{"compound": "Ga2SnTe", "space_group": "I-42d", "system": "(111) surface", "method": "r²SCAN+rVV10", "surface energy γ [J/m^2]": 0.68}
{"compound": "ZrRuSi2", "space_group": "Cmcm", "system": "(112) surface", "method": "DFT-r2SCAN", "surface energy γ [J/m^2]": 1.71}
{"compound": "Ti-Ni-Pt compound TiNiPt₂", "space_group": "P4/mmm, no. 123", "system": "(110)-oriented surface, spin-paired calculation", "method": "DFT-r2SCAN", "surface energy γ [J/m^2]": 2.45}
{"compound": "BeSiB2As4", "space_group": "I-4", "method": "DD-RSH-CAM with spin-orbit coupling", "calculated band gap [eV]": 1.30}
{"compound": "Ag-Sn compound Ag₃Sn₄", "space_group": "R3̄m, no. 166", "method": "DFT-r2SCAN", "net magnetization [μB/atom]": 0.00}
{"compound": "Y₂W₃O₁₂ (yttrium tungsten oxide)", "space_group": "P4₂/ncm, no. 138", "method": "r²SCAN0", "net magnetization [μB/atom]": 0.00}
{"compound": "GeNi₃O₈", "space_group": "R3̄m, no. 166", "method": "DFT-r2SCAN", "density [g/cc]": 5.09, "ΔE vs. competing phases [meV per atom]": 64, "atomisation energy per atom [eV per atom]": 4.44}
{"compound": "Sn₂O (tin oxide)", "space_group": "R3̄m, no. 166", "method": "DFT-r2SCAN", "bulk modulus K [GPa]": 33}
{"compound": "ordered Hg₀.₇₅Zn₀.₂₅S", "space_group": "I4̄2m, no. 121", "system": "temperature: 300", "method": "Boltzmann equation in r²SCAN", "r2SCAN BTE lattice thermal conductivity at 300 K, averaged over x, y and z [W/mK]": 0.59, "lowest directional κL at 300 K (r2SCAN, phonon BTE) [W/mK]": 0.55, "anisotropy factor κ_lat(max)/κ_lat(min) at T = 300 K from the BTE with the r2SCAN meta-GGA": 1.13, "r2SCAN BTE mode-averaged phonon linewidth normalized by frequency at 300 K [%]": 6.34, "off-diagonal fraction κOD/κL at 300 K (BTE, r2SCAN) [%]": 24.56}
{"compound": "PSe₂Tb₃", "space_group": "Immm, no. 71", "method": "DFT-r2SCAN", "volume per atom [Å³ per atom]": 23.7}
{"compound": "HfBeB (hafnium beryllium boride)", "space_group": "P6̄m2, no. 187", "method": "DFT-r2SCAN", "net magnetization [μB/atom]": 0.00}
{"compound": "Ti5Si3B", "space_group": "P63/mcm", "method": "DFT-r2SCAN", "bulk modulus K [GPa]": 160}
{"compound": "RuOs2Al2Ge3", "space_group": "P-4n2", "method": "DFT-r2SCAN", "shear modulus [GPa]": 106, "E-modulus [GPa]": 269}
{"compound": "Li-Mg-Cd-Bi compound Li₃Mg₂CdBi₃", "space_group": "Imm2, no. 44", "method": "r²SCAN+rVV10", "shear modulus [GPa]": 24, "E-modulus [GPa]": 58}
{"compound": "FeAlTiO₅ (iron aluminum titanium oxide)", "space_group": "Cmc2₁, no. 36", "method": "r²SCAN+U", "net magnetization [μB/atom]": 0.00}
{"compound": "β-NaFeO2-type MgN₂Si", "method": "DFT-r2SCAN", "density [g/cc]": 3.15, "ΔE vs. competing phases [meV per atom]": -215, "atomisation energy per atom [eV per atom]": 5.36, "lab value": "density = 3140 kg/m³ (ceramic, 300 K)"}